Computed values

bare Mo(110) surface, Ti atom (bonded to 4 N, and to Mo of the surface) of intact adsorbed Ti(NMe2)4, 0.89 nm⁻² coverage; RPBE ΔSCF on r2SCAN+rVV10 geometries (remark: not checked against measurements; less sure for a transition metal in a compound); core-level Ti 2p3/2 binding-energy shift (relative to Ti bonded to 4 N in gaseous Ti(NMe2)4, after adding the adsorbate-free surface's work function): -1.19 eV
pristine (010) facet of Pnma NiSi (smallest lattice constant b), O atom (bonded to H and C, and to Ni of the surface) of intact adsorbed HCOOH, 0.89 nm⁻² coverage; r2SCAN on r2SCAN+rVV10 geometries (remark: the thin slab distorts; the surface is metastable, as it has a lower form); ground-state Bader charge of O: -1.17 e; Bader charge of O with the core hole (hole charge included): -0.79 e; change in adsorbate Bader electron population from the ground state to the core-hole state (overestimates electron transfer): 0.45